First-principles data

r2SCAN (VASP) run on hexagonal CdSe (P63mc), Hg_Cd at the (0001) I2 stacking fault, charge 0 finished: Q_Bader(Hg), site nearest the fault plane = 0.4 e, distance from Hg on the site closest to the fault plane to its nearest Se neighbor = 2.680 angstrom, off-center displacement of Hg at the site closest to the fault plane = 0.01 angstrom, net atomic charge of Hg from Bader analysis, far from the fault = 0.4 e, smallest mercury–selenium separation well away from the fault = 2.677 angstrom, off-site shift Δr(Hg) at a site remote from the fault = 0.02 angstrom